Computed values

HSE06 hybrid DFT predicts that an O vacancy near the amorphous-Al₂O₃/bixbyite-In₂O₃(001) interface (site in the amorphous Al₂O₃ film, 0.0 Å off interface 2, bonds to 2 aluminum and 2 indium) (remark: one site in one model; a metastable level; the defect moves or rebonds away from this site; a nearby site is lower; a lower state of another sort isn't counted; not converged with the cell's size; this method missed its lab check) has a +1/0 thermodynamic transition level with respect to the VBM of bixbyite In₂O₃ of 2.30 eV, a transition level below conduction band of bixbyite In2O3 (+1/0) of 0.30 eV, a defect level (+1/0) above EV of a-Al₂O₃ of 1.83 eV and a (+1/0) charge transition level below the CBM of amorphous Al₂O₃ of 3.60 eV.